DFT results

GW (G₀W₀@r2SCAN) run on calcium gallium telluride CaGa2Te4 (space group Cccm, No. 66) finished: calculated band gap = 1.2 eV
hybrid DFT (HSE06) run on strontium hafnium sulfide Sr2HfS4 (space group Pbam, No. 55), uniaxial strain ε = -0.5% along [010] finished: calculated band gap = 2.4 eV